We ran PBE+D3(BJ) on hexagonal Mo2VReS8 (No. 187) (-1% biaxial strain in the (0001) plane) and found that its average volume per atom is 16.7 Å^3/atom.